Simulation summary

Task: estimate the DD-RSH-CAM result for a magnesium interstitial defect in anatase TiO₂ (space group I4₁/amd, tetragonal).
Answer: distance from the Mg atom to its nearest neighbour, O (charge +2) 1.91 Å and distance from the Mg atom to its nearest neighbour, O (charge +1) 1.90 Å

Q: What does r²SCAN give for magnesium incorporated on the aluminum sublattice in alpha-Al₂O₃?
A: The distance from the Mg atom to its nearest neighbour, O (charge 0) is 1.89 Å and the displacement of the Mg atom from the lattice site (charge 0) is 0.14 Å.

Task: estimate the r²SCAN result for a magnesium interstitial defect in YAG (Y₃Al₅O₁₂) (space group Ia-3d, cubic).
Answer: distance from the Mg atom to its nearest neighbour, O (charge +2) 1.84 Å

Task: estimate the HSE06 result for magnesium incorporated on the zirconium sublattice in HfZrO₄ (hafnium zirconium oxide) (space group P2₁, monoclinic) (alloy with ordered site occupancies).
Answer: distance from the Mg atom to its nearest neighbour, O (charge 0) 1.98 Å, displacement of the Mg atom from the lattice site (charge 0) 0.31 Å, distance from the Mg atom to its nearest neighbour, O (charge -2) 2.06 Å and displacement of the Mg atom from the lattice site (charge -2) 0.13 Å

Task: estimate the r²SCAN result for a magnesium interstitial defect in alpha-Ga₂O₃.
Answer: distance from the Mg atom to its nearest neighbour, O (charge +2) 2.00 Å

Q: What does r²SCAN give for a magnesium interstitial defect in tetragonal BaTiO₃ (space group P4mm, tetragonal) (remark: the perfect host is probably unstable at 0 K)?
A: The distance from the Mg atom to its nearest neighbour, O (charge +2) is 1.91 Å.